- hexagonal ZrMoN2(11-20) (space group P-6m2, No. 187), 7.5-Å-thick slab: DFT-PBE mean nearest-neighbour distance 2.110 Å, distance between the top and bottom atomic planes of the slab 6.153 Å, minimum distance between any two atoms 2.024 Å
- AgAu2 (space group Immm), (010) surface, 6.1 Å film: DFT-PBEsol mean nearest-neighbour distance 2.847 Å, distance between the top and bottom atomic planes of the slab 4.043 Å, minimum distance between any two atoms 2.843 Å
- rhombohedral MgZn4S5(11-20) (space group R3m, No. 160), 3.9-Å-thick slab: DFT-r2SCAN mean nearest-neighbour distance 2.256 Å, distance between the top and bottom atomic planes of the slab 2.298 Å, minimum distance between any two atoms 2.240 Å
- orthorhombic Zr4CrN5(010) (space group Immm, No. 71), 6.8-Å-thick slab: DFT-PBEsol mean nearest-neighbour distance 2.177 Å, distance between the top and bottom atomic planes of the slab 4.686 Å, minimum distance between any two atoms 2.108 Å
- orthorhombic Nb3CN2(010) (space group Immm, No. 71), 4.4-Å-thick slab: DFT-PBE mean nearest-neighbour distance 2.154 Å, distance between the top and bottom atomic planes of the slab 2.674 Å, minimum distance between any two atoms 2.127 Å
- orthorhombic Au2AgSn(001) (space group Cmcm, No. 63), 9.8-Å-thick slab: DFT-PBEsol mean nearest-neighbour distance 2.889 Å, distance between the top and bottom atomic planes of the slab 7.368 Å, minimum distance between any two atoms 2.872 Å
- tetragonal Ta2TiC3(110) (space group I4/mmm, No. 139), 8.8-Å-thick slab: DFT-PBEsol mean nearest-neighbour distance 2.108 Å, distance between the top and bottom atomic planes of the slab 6.697 Å, minimum distance between any two atoms 2.040 Å
- rhombohedral Cs4PBr(11-20) (space group R-3m, No. 166), 9.4-Å-thick slab: DFT-PBE mean nearest-neighbour distance 3.466 Å, distance between the top and bottom atomic planes of the slab 7.566 Å, minimum distance between any two atoms 3.231 Å
- Fe4Co (space group R-3m), (10-11) surface, 4.2 Å film: DFT-PBEsol (remark: doubtful) mean nearest-neighbour distance 2.076 Å, distance between the top and bottom atomic planes of the slab 2.735 Å, minimum distance between any two atoms 2.014 Å
- tetragonal GdRuPdSi2(100) (space group I-4m2, No. 119), 4.1-Å-thick slab: DFT-PBE mean nearest-neighbour distance 2.438 Å, distance between the top and bottom atomic planes of the slab 2.429 Å, minimum distance between any two atoms 2.355 Å
- tetragonal GeSc2Te4(100) (space group I-4m2, No. 119), 5.9-Å-thick slab: DFT-PBE mean nearest-neighbour distance 2.787 Å, distance between the top and bottom atomic planes of the slab 3.779 Å, minimum distance between any two atoms 2.752 Å
- rhombohedral NiAl4(10-11) (space group R-3m, No. 166), 4.9-Å-thick slab: DFT-PBE mean nearest-neighbour distance 2.478 Å, distance between the top and bottom atomic planes of the slab 4.165 Å, minimum distance between any two atoms 2.362 Å
- W4TeS7, free-standing 2D crystal: DFT-PBE mean nearest-neighbour distance 2.452 Å, thickness excluding van der Waals radii 3.521 Å, cell parameter a 6.438 Å, lattice constant b 11.67 Å, average distance between Te and its 3 nearest neighbours 2.804 Å, average distance between S and its 3 nearest neighbours 2.453 Å
- wurtzite CdSe(10-10) (space group P63mc, No. 186), 11.2-Å-thick slab: DFT-PBEsol mean nearest-neighbour distance 2.582 Å, distance between the top and bottom atomic planes of the slab 9.193 Å, minimum distance between any two atoms 2.517 Å
- hexagonal close-packed Sr(10-10), 14.5-Å-thick slab: DFT-r2SCAN mean nearest-neighbour distance 4.223 Å, distance between the top and bottom atomic planes of the slab 12.24 Å, minimum distance between any two atoms 4.183 Å
- rhombohedral CoAl3(11-20) (space group R-3m, No. 166), 7.0-Å-thick slab: DFT-PBEsol mean nearest-neighbour distance 2.464 Å, distance between the top and bottom atomic planes of the slab 5.730 Å, minimum distance between any two atoms 2.312 Å
- HfTaSe4 (space group P2/m), sheet, 2 layers: PBE+D3(BJ) mean nearest-neighbour distance 2.616 Å, thickness excluding van der Waals radii 9.391 Å, average layer spacing d_avg 6.101 Å
- orthorhombic TiO2(010) (space group Pnma, No. 62), 7.5-Å-thick slab: DFT-PBEsol mean nearest-neighbour distance 1.807 Å, distance between the top and bottom atomic planes of the slab 6.006 Å, minimum distance between any two atoms 1.801 Å
- hexagonal MgYAg(10-10) (space group P-62m, No. 189), 19.6-Å-thick slab: DFT-r2SCAN mean nearest-neighbour distance 2.913 Å, distance between the top and bottom atomic planes of the slab 18.39 Å, minimum distance between any two atoms 2.788 Å
- orthorhombic MgMn2Ir(100) (space group Ama2, No. 40), 6.7-Å-thick slab: DFT-PBE (remark: not the ground state) mean nearest-neighbour distance 2.670 Å, distance between the top and bottom atomic planes of the slab 5.056 Å, minimum distance between any two atoms 2.585 Å
- rhombohedral SrSnSe2(11-20) (space group R-3m, No. 166), 8.8-Å-thick slab: DFT-PBE mean nearest-neighbour distance 2.847 Å, distance between the top and bottom atomic planes of the slab 6.630 Å, minimum distance between any two atoms 2.780 Å
- monoclinic BaS2(010) (space group C2/c, No. 15), 4.8-Å-thick slab: DFT-PBE mean nearest-neighbour distance 2.433 Å, distance between the top and bottom atomic planes of the slab 2.987 Å, minimum distance between any two atoms 2.115 Å
- monoclinic MnCo2O6 (space group C2/m, No. 12), free-standing 2D crystal, 2 ML: PBE+D3(BJ) mean nearest-neighbour distance 1.883 Å, thickness excluding van der Waals radii 6.463 Å, average layer spacing d_avg 4.521 Å
- chalcopyrite CuAlTe2(110), 4.2-Å-thick slab: DFT-PBEsol mean nearest-neighbour distance 2.542 Å, distance between the top and bottom atomic planes of the slab 3.060 Å, minimum distance between any two atoms 2.489 Å
- monoclinic ZrO2(010) (space group P21/c, No. 14), 10.5-Å-thick slab: DFT-PBE mean nearest-neighbour distance 2.047 Å, distance between the top and bottom atomic planes of the slab 9.482 Å, minimum distance between any two atoms 1.931 Å
- orthorhombic MoFeP(010) (space group Pnma, No. 62), 5.5-Å-thick slab: DFT-PBEsol (remark: doubtful) mean nearest-neighbour distance 2.269 Å, distance between the top and bottom atomic planes of the slab 3.989 Å, minimum distance between any two atoms 2.172 Å
- tetragonal SnSi(100) (space group I-4m2, No. 119), 13.4-Å-thick slab: DFT-PBE mean nearest-neighbour distance 2.754 Å, distance between the top and bottom atomic planes of the slab 10.92 Å, minimum distance between any two atoms 2.727 Å
- theta-Al2O3(001), 11.0-Å-thick slab: DFT-PBE mean nearest-neighbour distance 1.785 Å, distance between the top and bottom atomic planes of the slab 9.985 Å, minimum distance between any two atoms 1.725 Å
- rhombohedral Sb2SeTe2 (space group R3m, No. 160), free-standing 2D crystal, 1-layer: r²SCAN+D3(BJ) mean nearest-neighbour distance 2.947 Å, thickness excluding van der Waals radii 7.254 Å, cell parameter a 4.177 Å
- MnCuCdAl (space group P4mm), (110) surface, 8.0 Å film: DFT-PBEsol mean nearest-neighbour distance 2.564 Å, distance between the top and bottom atomic planes of the slab 6.360 Å, minimum distance between any two atoms 2.470 Å
- TiCrSe2 (space group P-3m1), (11-20) surface, 7.1 Å film: DFT-PBEsol mean nearest-neighbour distance 2.483 Å, distance between the top and bottom atomic planes of the slab 5.835 Å, minimum distance between any two atoms 2.419 Å
- monoclinic W2MoGeSi5(010) (space group Cm, No. 8), 9.1-Å-thick slab: DFT-PBEsol mean nearest-neighbour distance 2.531 Å, distance between the top and bottom atomic planes of the slab 7.331 Å, minimum distance between any two atoms 2.480 Å